| formula | space group | method | result |
|---|---|---|---|
| Y2B6O10(OH)4·H2O | C2/c | r2SCAN+rVV10 | Vzz(Y) -4.69 ×10²¹ V/m²; ηQ(Y) 0.92 |
| (H3O)2C2O2N8 | C2/m | r2SCAN+rVV10 | energy above the hull (EAH) 440 meV per atom; energy of cohesion 4.16 eV atom⁻¹; ρ_calc 2.00 g/cc |
| Ca6Bi3As | P21/c | r2SCAN+rVV10 | mean Bader atomic volume of calcium 17.1 Å³; mean Bader atomic volume of bismuth 64.6 Å³; mean Bader atomic volume of arsenic 48.2 Å³ |
| La6MgSn2S14 | P3 | r2SCAN | rate of change of the band gap with pressure -18.7 meV/GPa; calculated band gap volume deformation potential 1.10 eV; bulk modulus 58.9 GPa |
| TaNb3V | C2/m | r2SCAN | Vzz(Ta) 2.21 ×10²¹ V/m²; ηQ(Ta) 0.68; magnitude of CQ(Ta) 169 MHz; frequency of the uppermost Ta NQR line 34.5 MHz; Vzz(V) -0.60 ×10²¹ V/m²; ηQ(V) 0.02 |
| alpha-Ga4GeO8 | - | r2SCAN | bulk modulus B 176 GPa |
| CaMg3In7 | Cmcm | r2SCAN | mean atomic volume 25 Å³/atom |
| Y2RuGa4Ge2 | I4/mmm | r2SCAN | ε″ (interband, 3 eV) 16; ε″ (interband, 5 eV) 10 |
| Na2InPuBr6 | R3 | r2SCAN+U | minimum Pu–Br interatomic distance 2.90 angstrom; minimum Na–Br interatomic distance 2.93 angstrom; minimum In–Br interatomic distance 3.20 angstrom |
| PbMg(BO3)2 | R-3 | r2SCAN | electron effective mass m* 0.95 mₑ |
| Y3Zn4Sn2 | C2/m | r2SCAN | avg. Im ε_inter for λ from 800 to 2500 nm 25 |
| RbCr5S8 | C2/m | r2SCAN | number of 4p electrons per rubidium atom in filled states 6.0; barycentre of the filled part of the Rb 4p band referenced to the valence band edge Ev -11.00 eV; number of 3d electrons per chromium atom in filled states 4.7; barycentre of the filled part of the Cr 3d band referenced to the valence band edge Ev -2.28 eV; number of 3p electrons per sulfur atom in filled states 4.7; barycentre of the filled part of the S 3p band referenced to the valence band edge Ev -3.04 eV |
| Cu2MnGeTe2S2 | C2 | r2SCAN | mh at 14° to the (001) plane normal 1.0 mₑ; hole effective mass at 14° from the a axis 1.2 mₑ; effective mass of holes in the b direction 1.6 mₑ |
| Hf2ON2 | P1 | r2SCAN | VB1–VB2 splitting 0.13 eV |
| BaNiPdO4 | Imma | r2SCAN+U | VB effective density of states at 300 K 3.3e+19 cm⁻³; spacing between the uppermost valence band and the next one of like spin 0.13 eV; E_VBM − E_VBM(opposite spin) 0.56 eV |
| Ba4Cu3In | Pmm2 | r2SCAN | average Bader charge of Ba 1.02 e; average Bader charge of Cu -0.99 e; average Bader charge of In -1.11 e |
| Mg8Au2Ga | C2/m | r2SCAN | bulk modulus B 55 GPa |
| La6RhPt5 | C2/m | r2SCAN | mean atomic volume 27 Å³/atom |
| Ra2CmMoO6 | I4/mmm | r2SCAN+U | calculated minimum direct energy gap 0.72 eV; calculated Eg (with SOC) 0.70 eV |
| hexagonal close-packed Xe | - | r2SCAN+rVV10 | smallest xenon–xenon separation d_min 4.33 angstrom |
| Al2SbO6 | P42/mnm | r2SCAN | number of 2p electrons per oxygen atom in filled states 5.0; O 2p-band center vs. EF (occupied states) -2.57 eV |
| scheelite CaWO4 | - | HSE06 | calculated band-gap energy 5.7 eV |
| RhIrPt | P3m1 | r2SCAN | absorption cross section per unit volume of a small sphere in water from 400 to 700 nm 7.6 μm²/μm³; absorption cross section per unit volume of a small sphere in water from 700 to 1350 nm 1.4 μm²/μm³ |
| C4H8Cl3MnN | Cmc21 | r2SCAN+rVV10 | enthalpy of formation -0.5 eV atom⁻¹ |